Simulation summary

Q: What does r²SCAN give for the (111) surface of MgPt4Sn7 (space group P-43m)?
A: The specific surface energy is 0.7 J/m².

Q: What does r²SCAN give for a (121)-oriented surface of Fe2O3 (space group Imm2, orthorhombic) (remark: may be polar)?
A: The specific surface energy is 0.9 J/m².
Measurements on Fe2O3 (R-3c) find a mean surface energy of 1.35 J/m² (300 K).

Q: What does r²SCAN give for a (023)-oriented surface of FeZr3N (space group Cmcm, orthorhombic)?
A: The specific surface energy is 2.0 J/m².

Task: estimate the r²SCAN+rVV10 result for the (010) surface of Na2S·5H2O (space group Cmcm).
Answer: specific surface energy 0.4 J/m²

Task: estimate the r²SCAN result for a (101)-oriented surface of Re6Hf2Y (space group Cmcm, orthorhombic).
Answer: specific surface energy 2.9 J/m²

Q: What does r²SCAN give for a (101)-oriented surface of InMg8Ag15Ge8Se32 (space group P2, monoclinic)?
A: The specific surface energy is 0.4 J/m².

Q: What does r²SCAN+rVV10 give for the (-111) surface of SnGe5 (space group P-1)?
A: The specific surface energy is 1.1 J/m².

Q: What does r²SCAN give for a (11-20)-oriented surface of Ti3Cu4O8 (space group R-3m, rhombohedral) (remark: may be polar)?
A: The specific surface energy is 0.9 J/m².

Q: What does r²SCAN give for the (10-10) surface of UTaC2 (space group P63/mmc)?
A: The specific surface energy is 2.1 J/m².

Q: What does r²SCAN+rVV10 give for a (110)-oriented surface of IrNiGe2 (space group Pmc2_1, orthorhombic) (no spin)?
A: The specific surface energy is 1.8 J/m².

Q: What does r²SCAN give for a (010)-oriented surface of La3Sr4Ge13 (space group Cmcm, orthorhombic)?
A: The specific surface energy is 0.4 J/m².

Task: estimate the r²SCAN result for the (106) surface of Be4GeS6 (space group I-42d) (remark: may be polar).
Answer: specific surface energy 0.8 J/m²

Task: estimate the r²SCAN result for a (11-20)-oriented surface of Pa7Cu3O19 (space group P6_3/m, hexagonal).
Answer: specific surface energy 0.9 J/m²

Task: estimate the r²SCAN result for a (010)-oriented surface of Ba24LiSb6I29 (space group Cm, monoclinic).
Answer: specific surface energy 0.3 J/m²

Q: What does r²SCAN give for the (210) surface of NdThCN (space group P4/nmm)?
A: The specific surface energy is 1.1 J/m².

Q: What does r²SCAN give for a (001)-oriented surface of Sc7N9 (space group P4/mmm, tetragonal)?
A: The specific surface energy is 0.2 J/m².

Q: What does r²SCAN+rVV10 give for the (13-1) surface of Mo3Ga3Ge2As (space group C2)?
A: The specific surface energy is 1.9 J/m².

Task: estimate the r²SCAN result for a (011)-oriented surface of TaY3O7 (space group Cmcm, orthorhombic).
Answer: specific surface energy 1.1 J/m²

Q: What does r²SCAN give for the (001) surface of AgTiTaO5 (space group P-1)?
A: The specific surface energy is 0.6 J/m².

Task: estimate the r²SCAN result for a (001)-oriented surface of Hf3Sr4O10 (space group I4/mmm, tetragonal).
Answer: specific surface energy 0.9 J/m²

Task: estimate the r²SCAN result for a (0001)-oriented surface of GaPtMg2 (space group P6_3/mmc, hexagonal).
Answer: specific surface energy 0.9 J/m²

Task: estimate the r²SCAN result for a (11-1)-oriented surface of FeMnSi2 (space group P2_1, monoclinic).
Answer: specific surface energy 2.0 J/m²

Q: What does r²SCAN+rVV10 give for a (211)-oriented surface of ordered InSb0.5P0.5 (space group I-42d, tetragonal)?
A: The specific surface energy is 0.7 J/m².

Q: What does r²SCAN+D4 give for the (101) surface of AgTe (space group Pmmn)?
A: The specific surface energy is 0.3 J/m².

Q: What does r²SCAN give for the (110) surface of CuMgAsO4 (space group Cmcm)?
A: The specific surface energy is 0.9 J/m².

Task: estimate the r²SCAN result for the (151) surface of Sc2W5B7 (space group Cmcm).
Answer: specific surface energy 2.8 J/m²

Task: estimate the r²SCAN result for the (21-31) surface of Sr3Ga3Ge2TaO14 (space group P321).
Answer: specific surface energy 1.2 J/m²

Q: What does r²SCAN+rVV10 give for a (111)-oriented surface of Ga2CoLi (space group Fm-3m, cubic)?
A: The specific surface energy is 1.3 J/m².

Q: What does r²SCAN give for a (11-20)-oriented surface of Co3LiB2 (space group P6/mmm, hexagonal)?
A: The specific surface energy is 2.2 J/m².

Q: What does r²SCAN give for a (0001)-oriented surface of LuKO2 (space group R-3m, rhombohedral)?
A: The specific surface energy is 0.8 J/m².

Task: estimate the r²SCAN result for the (101) surface of Li2CaMgAl2N4 (space group P-1).
Answer: specific surface energy 1.3 J/m²

Task: estimate the r²SCAN result for a (12-32)-oriented surface of Ta3HfCu3O12 (space group R-3, rhombohedral) (remark: perhaps lowered by a distortion).
Answer: specific surface energy 0.1 J/m²